Calculated properties

NbNiSn [F-43m], (110) surface, 6.3 Å film
functional: DFT-LDA
vacuum work function: 4.55 eV